Calculated properties

isolated Li⁰–Nb⁰ atom pair, lowest electronic state found, relative to the separate atoms by scalar-relativistic ωB97M-V (remark: not checked against measurements) -> two-body interaction energy at 1.4 Å separation 4.938 eV, two-body interaction energy at 1.5 Å separation 3.527 eV, two-body interaction energy at 1.6 Å separation 2.670 eV, two-body interaction energy at 1.8 Å separation 0.896 eV, two-body interaction energy at 2 Å separation -0.206 eV, two-body interaction energy at 2.2 Å separation -0.831 eV
the gas-phase ion-pair formation e⁻ + FeCpEt(CO) → FeEt(CO)⁺ (rearranged) + Cp⁻ + e⁻ by B2GP-PLYP-D3(BJ)//ωB97X-D3(BJ) (remark: not checked against measurements; a ground state's spin is unsure) -> thermochemical threshold at 0 K 9.05 eV